| Crystal | System | Method | Remark | Mo 3d5/2 core-level binding energy (CLBE, Fermi-level reference, aligned to one measured peak) [eV] | Binding energy offset of the molybdenum 3d5/2 photoemission peak from the substrate's own peak [eV] |
|---|---|---|---|---|---|
| bare Mo(110) slab | surface Mo atom (bonded to 10 Mo, and to Si of the adsorbate; level with the adsorbate-free surface's top heavy atom; one of 4 alike) beside reacted SiBr4 (split into BrSi (on Mo) and 3 × Br (on Mo)), coverage = 0.89/nm2 | RPBE ΔSCF on r²SCAN+rVV10 geometries | its lab check passed, but had no case like this; other products may be lower | 227.57 | -0.33 |